- Ba-Mg-Ag compound Ba₄MgAg₃ [Pmm2], (111) slab: DFT-r2SCAN surface energy σ 0.42 J/m^2
- VCr₂C₂ (vanadium chromium carbide) [Cmcm]: DFT-r2SCAN volumetric mass density 6.18 g cm⁻³, signed distance to the hull of all other phases (positive above) 79 meV atom⁻¹, DOS at EF 0.60 per eV per atom
- Ti₅VC₃ (titanium vanadium carbide) [C2/m], (101) slab: DFT-r2SCAN work function Φ 3.73 eV
- SrRuB [P4/nmm]: r²SCAN+rVV10 net spin moment 0.00 μB/atom
- C54 titanium digermanide [Fddd], (010) slab: DFT-r2SCAN surface energy σ 1.31 J/m^2
- Bi₄GeS₇ [P3̄m1]: DFT-r2SCAN electron density-of-states effective mass 0.40 m_0, valence-band DOS effective mass 0.52 m_0, average hole effective mass (r2SCAN) 0.48 m_0, closest approach in energy of the next band to the lowest conduction band in the vicinity of the CBM 0.09 eV, m*e along the lightest axis 0.19 m_0, effective electron mass mn* in the direction of largest mass 10.55 m_0
- Hf₄TaC₅ (hafnium tantalum carbide) [R3̄m], (101̄10) slab: DFT-r2SCAN energy of oxygen adsorption with the regularized-restored SCAN (r²SCAN) functional -0.047 eV
- Bi₆WO₁₂ (bismuth tungsten oxide) [R3̄]: r²SCAN+rVV10 elongation of the Wulff shape 1.42, flatness of the equilibrium crystal shape 1, fractional area of the dominant set of symmetry-equivalent faces on the Wulff polyhedron 33 %, area-weighted mean surface energy from the Wulff construction 0.53 J/m^2, energy of formation of a 5 nm nanocrystal -1.528 eV atom⁻¹, Wadell sphericity of the Wulff polyhedron 0.92
- Na2Ni3O5 [P-1]: r²SCAN+U+rVV10 modulus of rigidity (G) 94 GPa, E 233 GPa
- Ag₈PdIn₇Te₈Se₈ [C2]: r²SCAN+rVV10 ΔEf -0.34 eV atom⁻¹
- SrSn2O3 [Pcca]: optB86b-vdW net spin moment 0.00 μB/atom
- BaSm2Te4 [Pnma]: DFT-HSE06 (remark: 4f levels left out) calculated direct band gap 1.41 eV, calculated Eg^SOC 1.20 eV
- orthorhombic LaGaO3 [Pnma], neutral O vacancy, O-rich: DFT-r2SCAN defect formation enthalpy ΔHf 5.66 eV
- Bi₁₆GaSn₁₅O₅₆ (bismuth gallium tin oxide) [P1̄]: DFT-r2SCAN (remark: the magnetic order is undecided) largest atomic magnetic moment 0.11 μ_B, saturation magnetization 0.01 T, magnitude of the spin polarisation of the Fermi-level density of states 98 %
- CuHgSe2 [I-42d]: DFT-r2SCAN net spin moment 0.00 μB/atom
- Sc₄Sb₂O [I4/mmm]: r²SCAN+rVV10 net spin moment 0.00 μB/atom
- Cu₂HgSnSe₃S [Cm], Be at an interstitial site: a hydrogen-like model (on r²SCAN's band mass) (remark: a hydrogen-like estimate) donor ionization energy ΔED from the conduction band edge 0.01 eV, ionisation energy of the defect's deepest level with respect to the closer band edge 0.02 eV
- Cu₃Se₂S [Cmcm]: DFT-r2SCAN ΔEf -0.24 eV atom⁻¹
- AgMn₁₆Cr₇O₃₂ (silver manganese chromium oxide) [P1̄]: DFT-HSE06 (remark: the magnetic order is undecided) net spin moment 0.05 μB/atom
- Y₃InN₂ (yttrium indium nitride) [P6₃/mmc]: DFT (LDA) area-weighted mean surface energy from the Wulff construction 1.38 J/m^2, fractional area of the dominant set of symmetry-equivalent faces on the Wulff polyhedron 38 %, flatness of the equilibrium crystal shape 1, elongation of the Wulff shape 1.23, Wadell sphericity of the Wulff polyhedron 0.93, energy of formation of a 5 nm nanocrystal -1.353 eV atom⁻¹
- CdZnGe₂P₄ [I4̄]: r²SCAN+rVV10 atomic volume 20.9 Å³/atom
- BiScO₄ (bismuth scandium oxide) [Cmmm]: DFT-r2SCAN optical dielectric constant calculated with r2SCAN 5.41
- Sr₂Al₆O₁₁ (strontium aluminum oxide) [Pnnm], Cu at an interstitial site: the study of a defect (r²SCAN, against HSE06's band edges) defect formation enthalpy at mid-gap EF under the growth conditions most favourable to the defect 1.89 eV, mid-gap formation enthalpy ΔHf of the Cu interstitial (Δμ_Cu = 0 relative to the element) 1.89 eV
- Au-In-Ga compound Au₂InGa [P2₁/m]: r²SCAN+rVV10 bulk elastic modulus 99 GPa
- Y-Ir-Tl compound Y₁₁Ir₄Tl₉ [Cmmm]: DFT-r2SCAN atomic volume 24.8 Å³/atom
- In₂₈Ga₃BO₄₈ [P1̄]: DFT-r2SCAN modulus of rigidity (G) 59 GPa, E 158 GPa
- Gd₃AsS₂ [P3̄m1]: r²SCAN+rVV10 calculated band gap 0.00 eV
- Ru-Rh compound Ru₅Rh [Cm]: DFT-r2SCAN net spin moment 0.00 μB/atom
- NiRhP₆ (nickel rhodium phosphide) [C2/m]: DFT-r2SCAN (remark: the magnetic order is undecided) largest atomic magnetic moment 0.13 μ_B, saturation magnetization 0.02 T, magnitude of the spin polarisation of the Fermi-level density of states 5 %, energy of the lowest non-ferromagnetic order relative to the ferromagnetic state 1 meV per magnetic atom
- Ca2Sn2O5Cl2 [I4/mmm]: r²SCAN+rVV10 ΔEf -2.39 eV atom⁻¹
- CaSe₂O₆ [P2₁/c]: DFT-HSE06 atomic volume 17.3 Å³/atom
- Hf₈C₄N₃ [C2/m], (010) slab: DFT-r2SCAN (remark: on the Hf2CN side of (010), with the saddle 0.72 eV below the gas) r2SCAN H₂O(g) dissociative chemisorption barrier 0.00 eV